First-principles data

Task: estimate the ωB97X-D3(BJ) result for the gas-phase oxidative addition Mo(C6H6)(CO)2 + SiH2Cl2 → MoH(SiHCl2)(C6H6)(CO)2 (remark: the bond is only partly broken in the product).
Answer: 298 K reaction entropy at 1 bar -182.6 J/(mol K) and zero-point energy correction to the reaction enthalpy 6.1 kJ/mol

Q: What does ωB97X-D3(BJ) give for the gas-phase ligand exchange Ru(CH3)Cp(CO)2 + GeH4 → RuHCp(CO)2 + GeH3CH3?
A: The 298 K reaction entropy at 1 bar is 19.2 J/(mol K) and the zero-point energy correction to the reaction enthalpy is 2.3 kJ/mol.

Task: estimate the ωB97X-D3(BJ) result for the gas-phase reaction Mo(N(CH3)2)4 + cyclo[NHSiH2NHSiH2] → Mo(NHSiH2NHSiH2N(CH3)2)(N(CH3)2)3 (second reactant: a molecular model of a silazane ring of two Si; surface modeled: silicon nitride) (remark: a structure keeps a stray imaginary mode).
Answer: 298 K reaction entropy at 1 bar -160.4 J/(mol K) and zero-point energy correction to the reaction enthalpy 8.5 kJ/mol

Task: estimate the ωB97X-D3(BJ) result for the gas-phase protolysis W(CH3)5(OH) + H2O → W(CH3)4(OH)2 + CH4.
Answer: 298 K reaction entropy at 1 bar -15.1 J/(mol K) and zero-point energy correction to the reaction enthalpy 4.7 kJ/mol